Computed values

| formula | symmetry | theory | result |
|---|---|---|---|
| Ba5S6Sn | C2/m, No. 12 | r²SCAN+rVV10 | electron effective mass at 18° from the a axis 0.46 m_e; me* along b 0.47 m_e; electron effective mass at 18° from c* 0.47 m_e |
| nickel metavanadate | C2/m, No. 12 | r²SCAN+U | average net Bader charge per Ni atom 1.44 e; average net Bader charge per V atom 2.33 e; average net Bader charge per O atom -1.02 e |